Calculated properties

crystal & case & theory & ¹⁴N A-tensor eigenvalue of smallest magnitude [MHz] & ¹⁴N HFC principal value Aii (second largest in magnitude) [MHz] & principal ¹⁴N hyperfine coupling constant of largest magnitude [MHz] & core-polarization contribution to the ¹⁴N isotropic hyperfine coupling constant [MHz] \\
\hline
β-silicon nitride & Au substituting for Si, charge +1, spin 1, about C1 symmetry, nucleus: N with 2 Si at 1.74 to 1.75 Å and 1 Au at 2.04 Å, 2.98 Å from the atom with the most spin & HSE06 & 0.95 & 1.63 & 13.7 & -3.77 \\